Computed values

| crystal | theory | remark | result |
|---|---|---|---|
| F-43m SiC(100) on Fm-3m BaSe(100) | r²SCAN+rVV10 with HSE06 band edges | - | valence-band offset (film minus the substrate) 1.01 eV; conduction-band offset (film minus the substrate) 0.568 eV |
| Pm-3n Mo3Ga(100) on Cmc21 Rb2S3(010) | r²SCAN+rVV10 | this method failed a lab check: work of separation | ideal work of separation 2.64 J m⁻² |
| iron(110)/lanthanum aluminate (10−14) interface | r²SCAN+rVV10 | this method failed a lab check: a work of adhesion's change between two substrates | ideal work of separation 1.77 J m⁻²; work of adhesion (capped at twice the metal surface energy) 1.77 J m⁻²; equilibrium wetting angle θeq 112 deg |
| tetragonal zinc silicon arsenide (101)/hexagonal gadolinium indate (11-20) interface | r²SCAN+rVV10 | - | ideal work of separation 0.719 J m⁻²; shortest interatomic distance across the interface 1.92 Å; interface dipole barrier 0.203 eV |
| tetragonal Ti5Si4(101)/γ-AgI(110) interface | r²SCAN+rVV10 | this method failed a lab check: work of separation | ideal work of separation 1.61 J m⁻² |
| CaHf on amorphous Al2O3 | r²SCAN | a learned potential made the glass | Φm of the separated electrode 2.77 eV; rigid work of separation 2.60 J m⁻² |
| film of cubic YPd3(100) on cubic carbon(100), coincidence cell 3 | r²SCAN+rVV10 with HSE06 band edges | this method failed a lab check: a barrier's change between two metals on one substrate | electron Schottky barrier 4.36 eV; hole Schottky barrier 0.943 eV |
| rhombohedral Ba3As2O8(01-12)/cubic strontium titanate (110) interface | r²SCAN+rVV10 | - | ideal work of separation 1.13 J m⁻²; shortest interatomic distance across the interface 2.40 Å; interface dipole barrier -0.954 eV |